Rb4AmO4 (space group C2/m) / DFT-r2SCAN / nearest neighbours (Am–O) 2.18 Å / nearest neighbours (Rb–O) 2.64 Å
Ti2CoCu (space group #123) / DFT-r2SCAN / nearest neighbours (Ti–Co) 2.60 Å / nearest neighbours (Ti–Cu) 2.65 Å
WSb2S (space group #12) / DFT-r2SCAN / nearest neighbours (W–S) 2.38 Å / nearest neighbours (Sb–Sb) 2.85 Å
LiTlUS3 (space group Cmcm) / DFT-r2SCAN / nearest neighbours (Li–S) 2.39 Å / nearest neighbours (U–S) 2.71 Å / nearest neighbours (Tl–S) 3.18 Å
CaNiGeN (space group #129) / DFT-r2SCAN / nearest neighbours (Ge–N) 1.81 Å / nearest neighbours (Ni–Ge) 2.34 Å / nearest neighbours (Ca–N) 2.37 Å
Ca2Au4InGe3 (space group #115) / DFT-r2SCAN / nearest neighbours (Au–Ge) 2.47 Å / nearest neighbours (Au–In) 2.74 Å / nearest neighbours (Ca–Ge) 3.28 Å
Sr4OF6 (space group #137) / DFT-r2SCAN / nearest neighbours (Sr–O) 2.39 Å / nearest neighbours (Sr–F) 2.46 Å
Zr2VAlN (space group P4/mmm) / DFT-r2SCAN / nearest neighbours (V–N) 1.91 Å / nearest neighbours (Zr–N) 2.28 Å / nearest neighbours (Zr–Al) 2.97 Å